DFT results

Crystal, Symmetry, Case, Theory, Remark, E_surf [J/m²]
HfCu4Zn4, I4/mmm, "(100) surface, 16.8 Å film", r²SCAN, -, 1.63
orthorhombic Al3Ir2La, Cmcm, "(1 1 0) slab, 18.5 Å thick layer", HSE06, doubtful: it includes the strain energy of another functional's geometry, 1.67
rhombohedral AlAgSe2, R-3m, "(11-20) slab, 7.4 Å thick layer", MACE-MPA-0 (machine-learned potential), -, 0.13
trigonal Ag2SrS2, P-3m1, "(0001) slab, 20.7 Å thick layer", HSE06, -, 0.29
ZrHgS2, C2/c, "(100) surface, 15.5 Å film", BLYP, doubtful: it includes the strain energy of another functional's geometry, 0.33
hexagonal ScSe, P63/mmc, "(11-20) slab, 3.7 Å thick layer", PBEsol, -, 0.71
monoclinic GaPt2Si, P21/m, "(0 0 1) slab, 6.2 Å thick layer", WC, doubtful: it includes the strain energy of another functional's geometry, 1.50
tetragonal AlAgO2, I-42d, "(1 1 0) slab, 7.0 Å thick layer", MACE-MPA-0 (machine-learned potential), -, 1.16
trigonal In2Se, P-3m1, "(0001) slab, 11.1 Å thick layer", PBEsol, -, 0.37
trigonal W4NbTa, P-3m1, "(11-20) slab, 9.0 Å thick layer", r2SCAN+SOC, doubtful: it includes the strain energy of another functional's geometry, 3.18
orthorhombic Zn3Hg2Se4Te, Imm2, "(0 1 0) slab, 8.4 Å thick layer", GAM, doubtful: it includes the strain energy of another functional's geometry, 0.15
tetragonal Zn2Pd5Mg, I4/mmm, "(1 0 0) slab, 8.2 Å thick layer", BEEF-vdW, doubtful: it includes the strain energy of another functional's geometry, 1.30
LiZrPtGa, F-43m, "(110) surface, 8.9 Å film", WC, doubtful: it includes the strain energy of another functional's geometry, 1.75
tetragonal PdPt4Fe, P4/mmm, "(1 1 0) slab, 5.8 Å thick layer", EAM (force field), -, 2.31
YTe2, P4/nmm, "(100) surface, 15.3 Å film", r2SCAN+SOC, doubtful: it includes the strain energy of another functional's geometry, 0.36
orthorhombic Ag2SbTe2Se, Cmc21, "(0 1 0) slab, 10.8 Å thick layer", HSE06, doubtful: it includes the strain energy of another functional's geometry, 0.03
cubic InNiPdY, F-43m, "(1 1 0) slab, 7.0 Å thick layer", HSEsol+SOC, doubtful: it includes the strain energy of another functional's geometry, 1.23
orthorhombic TiHfSi, Pnma, "(0 1 0) slab, 5.5 Å thick layer", optB88-vdW, doubtful: it includes the strain energy of another functional's geometry, 2.29
AuCuSi, F-43m, "(110) surface, 6.1 Å film", HSE06, doubtful: it includes the strain energy of another functional's geometry, 0.89
tetragonal Cu2Au, I41/amd, "(0 0 1) slab, 17.2 Å thick layer", PBEsol, -, 1.37
monoclinic RbGeF2Cl, P21/m, "(0 1 0) slab, 12.0 Å thick layer", PBEsol, -, 0.14
tetragonal MnN, I4/m, "(1 1 0) slab, 15.8 Å thick layer", HISS, doubtful: it includes the strain energy of another functional's geometry, 0.94
orthorhombic SnPb4Se2Te3, Imm2, "(0 1 0) slab, 9.5 Å thick layer", PBEsol, -, 0.24
hexagonal GaPt2Mg, P63/mmc, "(11-20) slab, 10.6 Å thick layer", PET-OMat-S (machine-learned potential), -, 1.11